Within ωB97X-D3(BJ), the reactant complex of the gas-phase reaction Al(CH3CH(CH3)O)(CH3)2 + cyclo[OSiH2OSiH2OSiH2] → Al(OSiH2OSiH2OSiH2CH3)(CH3CH(CH3)O)(CH3) (singlet; second reactant: a molecular model of a siloxane ring of three Si; surface modeled: silica) is found to have a r_Si–C (bond formed during the reaction) of 3.88 Å and a MBO of the Si–C bond that forms in the reaction of 0.00. The (523) surface plane of Mo (Im-3m) (unreconstructed, vicinal to (211)) was studied in LDA on rescaled PBEsol geometries (remark: not checked against measurements), where its work function Φ equals 4.5 eV. Experimentally, Mo (Im-3m) has a work function of 4.6 eV (approximate value). The initial uptake of tetrakis(dimethylamido)molybdenum with no inhibitor on bare Mo(110) versus hydroxylated monoclinic ZrO2(-111), with 4.5 bridging OH per nm² (precursor at 10 Pa) was studied in transition-state theory on rev-vdW-DF2//r2SCAN+rVV10 (no better than guessing on published processes) (remark: this method missed its lab check on sticking probabilities; first steps on ideal surfaces, not a film's selectivity; this approach missed its lab check on selectivity; uptake on Mo(110) may be too high), where its decadic logarithm of the uptake rate ratio r(Mo(110))/r(ZrO2) at 150 °C equals 4.8, its decadic logarithm of the uptake rate ratio r(Mo(110))/r(ZrO2) at 250 °C equals 5.8 and its decadic logarithm of the uptake rate ratio r(Mo(110))/r(ZrO2) at 350 °C equals 6.4. Within r2SCAN+rVV10, Sn-doped polar orthorhombic Hf0.5Zr0.5O2 (Pca2₁) with Sn on 6.25% of cation sites ((001) film at 0% biaxial strain, one quasi-random Hf15Zr15Sn2O64 cell) (remark: not checked against measurements) is found to have a cell parameter a of 5.255 Å, a cell parameter b of 5.036 Å and a c-axis lattice parameter of 5.065 Å. Within r2SCAN+rVV10, ZrO2, polar orthorhombic Pca21 structure, O sublattice 1.56% vacant with no charge compensation (stress-free, Zr32O63 cell, uniform polarization reversal with the polar and spacer layers swapping roles) (remark: not checked against measurements) is found to have a ferroelectric switching energy barrier of 41.4 meV per formula unit, an energy of the polarization-reversed state with respect to the starting state, for a fixed dopant arrangement of 7.8 meV per formula unit and a Psp (half the switching charge along c) of 54.4 μC/cm2. An In atom (bonded to 6 O; 3.77 Å from the defect) (the higher in shift of 2 such) at an O vacancy (charge +2; the missing O was bonded to 2 In, 1 Ga and 1 Zn; nearest metals Ga at 2.3 Å, In at 2.3 Å, In at 2.5 Å, Zn at 2.7 Å and In at 3.6 Å) in amorphous In-Ga-Zn oxide (In:Ga:Zn = 4:1:1) was studied in r²SCAN (remark: not checked against measurements; a learned potential made the glass; includes a lasting rearrangement of the glass; without the cell's charged background, about 0.2 eV higher per unit of positive charge; with the core hole its sign may differ), where its In 1s XPS binding energy shift (initial-state approximation) referenced to the mean of all In sites in the defect-free film equals 0.35 eV and its In 1s BE shift (initial state only, same atom, defective minus pristine) equals 0.06 eV. A Ga atom (bonded to 5 O; 3.72 Å from the defect) at an O vacancy (charge 0; the missing O was bonded to 2 Ga and 1 Zn; nearest metals Ga at 1.4 Å, Ga at 1.5 Å, Zn at 2.1 Å, Ga at 2.8 Å and Ga at 3.7 Å) in amorphous indium gallium zinc oxide with an atomic ratio of In:Ga:Zn = 2:1:1 was studied in r²SCAN (remark: such values missed their lab check; a learned potential made the glass; the sign means little, as η is near 1), where its ⁷¹Ga QCC (C_Q) equals 9.1 MHz and its ηQ equals 0.95. An In atom (bonded to 5 O at 2.09 to 2.26 Å) in amorphous In2O3 (defect-free, quenched sample 4) was studied in r2SCAN with semicore states (remark: such values missed their lab check, which had only other elements; a learned potential made the glass), where its ¹¹⁵In nuclear quadrupole coupling constant (C_Q) equals 169 MHz. Within r²SCAN, an O atom (bonded to 1 In, 1 Ga and 1 Zn; 3.51 Å from the defect) at interstitial H (charge +1; as a hydroxyl; nearest metals Ga at 2.4 Å, Ga at 2.6 Å, In at 2.8 Å, Zn at 3.1 Å and In at 3.3 Å) in amorphous indium gallium zinc oxide with an atomic ratio of In:Ga:Zn = 1:1:2 (remark: not checked against measurements; a learned potential made the glass; without the cell's charged background, about 0.2 eV higher per unit of positive charge; with the core hole its sign may differ) is found to have an O 1s XPS binding energy shift (initial-state approximation) referenced to the mean of all O sites in the defect-free film of -0.28 eV and an O 1s BE shift (initial state only, same atom, defective minus pristine) of 0.00 eV. Within PBEsol, the band of the symmetric Mo-Cl stretch of Cl bonded to Mo (one mode per cell) at the reacting site before the step O-MoCl4* + H2O + H2O → O-MoCl3(OH)* + HCl + H2O (earlier: MoCl5 binds at O-H and loses Cl as HCl) on α-cristobalite SiO2(101) with 4.9 single silanols per nm² (1.6 nm² cell) (remark: such values missed their lab check in r2SCAN+rVV10) is found to have a harmonic frequency of 404 cm^-1. The band of the antisymmetric Si-H stretch of SiH3 bonded to Si (4 modes per cell) at the reacting site after the step Si2H6(g) → SiH3* + SiH3* (at the two atoms of one dimer (bare Si and bare Si)) on otherwise H-covered Si0.5Ge0.5(001)-2×1 (2.5 nm² cell) was studied in PBEsol (remark: the product may have lower forms), where its intensity-weighted band centre (harmonic) equals 2142 cm^-1. Within rev-vdW-DF2, SiCl2 adsorbed on Ni/Si-terminated NiSi(010) (axes b < a < c) (remark: this method missed its lab check on binding energies) is found to have a harmonic-oscillator adsorption free energy at 10 Pa, 200 °C of -1.31 eV, a harmonic-oscillator adsorption free energy at 10 Pa, 300 °C of -1.04 eV and a harmonic-oscillator adsorption free energy at 10 Pa, 400 °C of -0.78 eV.